Computed values

We ran r²SCAN on ScMn2 (P63/mmc) and found that its volume per atom is 17.0 A^3/atom.
We ran r2SCAN+U fit to orders on NaMo2F7 (Fm-3m) (transition: Néel) and found that its Néel temperature in the mean-field approximation from a fit to the energies of magnetic configurations is 377 K, its paramagnetic Curie temperature θp by total-energy mapping of magnetic orders is -386 K, its width of the magnon spectrum from mapping the energies of magnetic orders onto a spin model is 65 meV and its magnon velocity from energy mapping is 23.1 km/s.